Computed values

p(2×2)-reconstructed Si(100) (initially bare, buckled dimers) after an uptake of 13.5 F atoms nm⁻², one impact of a neutral 25 eV Xe atom, normally incident, aim offset 0.1 Å from the highest Si atom, line passing F (0.8 Å above the top) at 1.30 Å and F (0.6 Å above the top) at 1.50 Å, slab 0 K, depth origin at the host's highest atom, increasing downward, negative above / r2SCAN molecular dynamics (remark: one trajectory, not a mean) / kinetic energy of the substrate at t = 88.8 fs: 10.77 eV / kinetic energy of the substrate at t = 130.3 fs: 8.99 eV / kinetic energy of the substrate at t = 213.8 fs: 5.44 eV / kinetic energy of the substrate at t = 340.7 fs: 5.52 eV / kinetic energy of the substrate at t = 466.7 fs: 4.39 eV / kinetic energy of the substrate at t = 550.7 fs: 4.57 eV